## the reaction SiH2N(CH3)2* → N(CH3)2* + SiH2* on Si-terminated NbSi2(10-12)
optB88-vdW//rev-vdW-DF2 results
remark: not checked against measurements
reaction energy relative to isolated adsorbed species, without coadsorbate interactions: -0.09 eV

## the gas-phase dissociative electron attachment e⁻ + WOF4(NHMe2) → WF4(NHMe2)⁻ (as loosely held pieces) + O
PBE0-D3(BJ)//ωB97X-D3(BJ) results
remark: not checked against measurements; a ground state's spin is unsure
Eth (thermochemical, 0 K): 6.12 eV

## hydroxylated m-HfO₂(-111) slab with 2.3 singly coordinated and 2.3 bridge-bonded OH groups per nm² of surface, N atom (bonded to 2 C) of intact adsorbed 1,2,4-triazole, θ = 0.76 nm⁻²
HSE06 ΔSCF on r2SCAN+rVV10 geometries results
remark: its lab check passed, but had no case like this
N 1s XPS binding energy referred to the vacuum level of the surface before adsorption and calibrated to a single measured peak: 404.44 eV

## diamond-cubic Ge (space group Fd-3m), Re on Ge's site, charge -1, no free-carrier scattering, 1e20 defects/cm³
r2SCAN + T-matrix and Boltzmann transport results
remark: this method missed its lab check on dopants that give free carriers
mean phonon relaxation rate due to defect scattering at 0.5 THz: 0.039 ns⁻¹
mean phonon relaxation rate due to defect scattering at 1 THz: 0.86 ns⁻¹
mean phonon relaxation rate due to defect scattering at 1.5 THz: 9.9 ns⁻¹
mean phonon relaxation rate due to defect scattering at 2 THz: 73 ns⁻¹
mean phonon relaxation rate due to defect scattering at 3 THz: 43 ns⁻¹
mean phonon relaxation rate due to defect scattering at 4 THz: 14 ns⁻¹

## reaction H2O* + O* → 2 OH* on Si-terminated tetragonal WSi2(112)
optB88-vdW//rev-vdW-DF2 results
remark: not checked against measurements; the surface itself rearranges
reaction energy relative to isolated adsorbed species, without coadsorbate interactions: -1.42 eV

## interstitial H in amorphous InGaZnO₄ (cooling rate of 3 × 10¹² K/s), q = -1, O–H group with O–Ga = 1.90 Å, O–Zn = 2.03, 2.15 Å, H···O = 1.54 Å to the next O
r²SCAN results
remark: a learned potential made the glass; this method's wavenumbers just missed their lab check
O-H stretching vibration wavenumber without anharmonic correction: 2582 cm^-1
d_O-H: 1.022 Å
q_Bader(H): 0.61 e

## C (space group Fd-3m, No. 227), substitutional platinum, charge state -1, 3 unpaired electrons
r²SCAN results
on-site IFC of Pt (isotropic): 44.5 eV/Å²

## initially bare anatase TiO2(101), after replacing 1.7 O per nm² by 2 Br each, reaction O(surface) + Br2(g) → 2 Br(surface) + 1/2 O2(g), 1.16 nm² cell
HSE06//r2SCAN+rVV10 results
remark: not checked against measurements
coverage-averaged reaction energy, 0 → this coverage: 0.82 eV

## interstitial oxygen in amorphous indium gallium zinc oxide (In:Ga:Zn = 1:4:1), site that forms a peroxide in charge state 0, with one O bonded to Ga at 1.90 Å and Zn at 2.00 Å and the other to Ga at 2.00 and 2.18 Å
r²SCAN results
remark: a learned potential made the glass; not checked against measurements, and a related check on crystals missed; a single hole may be bound too weakly; one site in one model
(1−/0) level's depth below the conduction band minimum: 1.64 eV
(2−/1−) level's depth below the conduction band minimum: 1.33 eV
(1−/0) level relative to the valence band maximum: 0.15 eV
(2−/1−) level relative to the valence band maximum: 0.46 eV

## hydroxylated rutile SnO2(110), with 4.7 terminal OH and 4.7 bridging OH per nm², C atom (in C3H9Si; bonded to 3 H and Si; one of 3 alike) of the adsorbed product of the step O-H* + SiMe3(NMe2) → O-SiMe3* + HNMe2, θ = 0.78 nm⁻²
r2SCAN ΔSCF on r2SCAN+rVV10 geometries results
remark: its lab check passed, but had no case like this; the product may have lower forms
C 1s XPS binding energy referred to the vacuum level of the surface before adsorption and calibrated to a single measured peak: 288.92 eV

## Cl substituting for Al at the (211) twin boundary in θ-CuAl₂, 1 solute atom per 0.74 nm²
GGA-PBEsol results
remark: not checked against measurements
change in Griffith work of interfacial separation per solute atom (Rice-Wang, negative if embrittling), solute at the energetically preferred site on either fracture surface: -2.32 eV

## an O vacancy holding one H in amorphous In-Sn-Zn oxide (In:Sn:Zn = 3:1:2), charge +1, with H bonded to In at 1.76 Å, In at 2.10 Å, and 2.35 Å from the nearest O
r²SCAN results
remark: a learned potential made the glass; this method's wavenumbers just missed their lab check
highest harmonic wavenumber of H: 1721 cm^-1
q_Bader(H): -0.40 e

## reaction Ru(acac)3* → Ru(CH3C(O)CHC(CH2)O)(acac)2* + H* on Ru(0001) precovered with 5.0 H per nm², 1.59 nm² cell, acac: acetylacetonate
harmonic transition-state theory on optB88-vdW//rev-vdW-DF2 results
remark: the same calculation in rev-vdW-DF2 missed its lab check on clean surfaces' barriers; the search may have missed a lower arrangement of the layer; may be too fast, as any rise to the separated fragments isn't counted
log10 of the forward rate constant in s⁻¹ at 200 °C: 11.2
log10 of the forward rate constant in s⁻¹ at 300 °C: 11.4
log10 of the forward rate constant in s⁻¹ at 400 °C: 11.5

## the gas-phase dissociative ionization e⁻ + V(SiH3)Cl3 → VCl3 + SiH3⁺ + 2 e⁻
CCSD(T)//ωB97X-D3(BJ) results
remark: not checked against measurements; some of this molecule's thresholds have a large triples correction
Eth (thermochemical, 0 K): 9.65 eV

## elementary step *Al(CH₃)₃ + *MoBr₄ → *Al(CH₃)₃Br + *MoBr₃ on the Mo(110) surface
RPBE//rev-vdW-DF2 results
remark: close to its periodic image, so may depend on the cell's size; only an estimate, as no saddle converged; a reactant or product has no intact minimum
reaction barrier referenced to the separately adsorbed reactants: 0.46 eV

## amorphous GaF₃, reaction Ga* + F* + Al(CH3)3(g) → Ga(CH3)* + AlF(CH3)2(g) at a top Ga atom (originally bonded to 5 F), 1.39 nm^2 surface supercell
rev-vdW-DF2//r2SCAN+rVV10 results
remark: not checked against measurements; one site of one small amorphous model
reaction energy of the ligand's uptake: -1.84 eV

## Si₂H₆ adsorbate on hexagonal La₂O₃(0001) bearing 10.0 OH per nm² from hydroxylation, associative (non-dissociative) adsorption at 0.83 nm⁻²
RPBE-D3//r2SCAN+rVV10 results
remark: not checked against measurements; one of several forms of this termination; the surface is metastable, as it has a lower form
adsorption energy (negative if bound): -0.47 eV

## gas-phase dissociative electron attachment e⁻ + AlMe2Cl → AlMeCl⁻ + CH3
r2SCAN-D4//ωB97X-D3(BJ) results
remark: not checked against measurements
Eth (thermochemical, 0 K): 1.94 eV

## the reaction PH2* → PH* + H* on Rh(211)
rev-vdW-DF2 results
remark: this method missed its lab check; no saddle, as the path falls straight to the products
energy barrier of the proposed pathway from the adsorbed reactant: 0.08 eV

## La–Al co-doped polar o-phase Hf₀.₅Zr₀.₅O₂ (Pca2_1) with La on 6.25% and Al on 6.25% of cation sites, compensated by vacancies on 3.12% of O sites, zero pressure, single Hf₁₄Zr₁₄La₂Al₂O₆₂ SQS realization, lowest switching path found with all atoms free to move independently, 32 f.u.
r2SCAN+rVV10 results
remark: not checked against measurements; the polar phase is strongly distorted; the path passes a structure below both polar states
polarization switching barrier: 5.5 meV per formula unit

## bare TiN(100), reaction [C2H3O2]* + MoO2Cl2 → Cl* + [C2H3O2]MoO2Cl* at a full inhibitor layer of acetic acid (bound by AcOH → C2H3O2* + ½ H2; 5.6 per nm²), 1.78 nm² cell
r2SCAN+rVV10 results
remark: not checked against measurements; from a constrained structure, not a true saddle
apparent activation energy relative to the separated reactants: 0.15 eV

## LaCl₃(10-10) surface, reaction La(CH3)2* + Cl* + CH4(g) → La(CH3)3* + HCl(g) at a top La atom (originally bonded to 8 Cl), 1.96 nm^2 surface supercell
RPBE//r2SCAN+rVV10 results
remark: not checked against measurements
reaction energy of the ligand's uptake: 3.35 eV

## gaseous OsCp, name: (cyclopentadienyl)osmium
ωB97M-V//ωB97X-D3(BJ) results
remark: not checked against measurements; a structure keeps a stray imaginary mode
adiabatic ionization energy: 6.03 eV
vertical electron affinity (VEA): 0.67 eV

## isolated NO molecule on defect-free, free-standing hexagonal bilayer SiO₂, in its physisorption well on the way in
r2SCAN+rVV10 results
total spin magnetic moment: 1 Bohr magnetons